First-principles data

rhombohedral Ge₂Se₃ in No. 166, (011̄5)-oriented surface, Se termination above Ge₂Se by r2SCAN+rVV10 → work function 5.27 eV
B-type Dy₂O₃, Dyᵢ by r2SCAN with HSE06 band edges (remark: further charges may be stable; 4f levels left out) → transition level above valence band (+3/+2) 4.56 eV, transition level below conduction band (+3/+2) 1.00 eV, transition level above valence band (+2/+1) 4.85 eV, transition level below conduction band (+2/+1) 0.71 eV
hexagonal Ba₃Sr₃As₂P₄ in No. 189, (112̄0)-oriented surface, half a layer of Sr termination above 2 Sr, from the bulk band edges by HSE06 → ionization energy 2.55 eV
tetragonal Rb₂TeI₆, (100)-oriented surface, I termination above I and Rb₂TeI₂ by r2SCAN+rVV10 → computed gap at face 1.63 eV
Co₀.₅Zn₀.₅TiO₃ in No. 148, disordered solid solution by r2SCAN+U → volume 10.3 Å³/atom
triclinic K₅Na₃Mo₄O₁₆ in No. 1, Hᵢ, under the most favorable growth conditions for the defect by r2SCAN with HSE06 band edges → formation energy with Fermi level in mid gap 0.62 eV
m-ZrO₂, (C(O)–v(O)) defect complex by PBE0 (remark: C_O–v_O(+6) may not be converged) → transition level above valence band (+6/0) 2.98 eV
enargite-type Cu₃PS₄, Cuᵢ by r2SCAN with HSE06 band edges (remark: further charges may be stable) → emission width at 300 K (hole capture at charge -1) 0.30 eV
olivine MnPO₄, (010)-oriented surface, O termination above MnPO₂, from the bulk band edges by HSE06 → ionization energy 9.09 eV
beta-Ca₃N₂, (101̄1)-oriented surface, Ca termination above N, Ca and N by r2SCAN → surface energy 1.30 J/m2
4H-SiC in No. 186, (F(C)–v(Si)) defect complex by HSE06 → transition level above valence band (-1/-2) 2.71 eV, transition level below conduction band (-1/-2) 0.43 eV, transition level above valence band (-2/-3) 2.84 eV, transition level below conduction band (-2/-3) 0.30 eV
triclinic Ag₂CdZn₃Ga₂S₈ in No. 1, (001)-oriented surface, S termination above 2 Zn, from the bulk band edges by HSE06 → electron affinity 4.11 eV